Simulation summary

With rev-vdW-DF2, we obtain for CdI2-type PtO2 a volume of 11.8 A^3/atom.
Calculations on rhombohedral NiSnO3 (R-3) with r²SCAN+U yield a mass per unit volume of 6.71 g cm⁻³ and a decomposition energy ΔEd (compound minus competing phases) of 52 meV atom⁻¹.
Calculations on monoclinic Hf3Zr2N4 (C2/m) with r²SCAN yield a mass per unit volume of 10.90 g cm⁻³, a decomposition energy ΔEd (compound minus competing phases) of 44 meV atom⁻¹, a cohesive energy of 7.24 eV atom⁻¹ and a total density of states (TDOS) at EF of 0.33 per eV per atom.
Calculations on monoclinic ordered Hf2.5Zr1.5N (C2/m) with r²SCAN yield a mass per unit volume of 10.57 g cm⁻³, a decomposition energy ΔEd (compound minus competing phases) of 9 meV atom⁻¹, a cohesive energy of 6.68 eV atom⁻¹ and a total density of states (TDOS) at EF of 0.54 per eV per atom.
Calculations on palladium on the aluminum site in monoclinic Ca11Al14O32 (C2) with r²SCAN, against HSE06's band edges yield an EC − ED of 3.57 eV, an acceptor charge transition level referenced to the VBM of 2.66 eV and a deepest defect level measured from the nearest band edge of 2.23 eV.
With r²SCAN, we obtain for the (11-1) surface of FeSiB (C2/m) a workfunction of 4.94 eV.
With r²SCAN, we obtain for monoclinic Ag2CdSiTeS3 (Cm) an enthalpy of formation of -0.46 eV atom⁻¹.
Calculations on the (0001) surface plane of hexagonal YV6Sn6 (P6/mmm) with RPA, on RPBE's structures yield a ΔE_ads of CO at the RPA level of -1.48 eV.
With r²SCAN, we obtain for tetragonal Y2Re3Si5 (P4/mnc) a volume of 16.5 A^3/atom.
Calculations on tetragonal Rb3Ca2F7 (P4_2/mnm) with r²SCAN yield a mass per unit volume of 3.47 g cm⁻³, a decomposition energy ΔEd (compound minus competing phases) of 3 meV atom⁻¹ and a cohesive energy of 4.62 eV atom⁻¹.
Calculations on monoclinic Th5C4F (C2/m) with r²SCAN yield an enthalpy of formation of -0.94 eV atom⁻¹.
With HSE06 with spin-orbit coupling where it matters, averaged at 300 K, over all directions, we obtain for iridarsenite (IrAs2) (P21/c) an avg. mh* at the HSE06 level of 0.42 m0.